Simulation summary

crystal & symmetry & theory & RPA energy relative to the other polymorph [meV per atom] \\
\hline
hexagonal NW & P$\bar{6}$m2, hexagonal & the RPA on two polymorphs (on r2SCAN's orbitals) & 273 \\
delta-HfN & - & the RPA on two polymorphs (on r2SCAN's orbitals) & 31 \\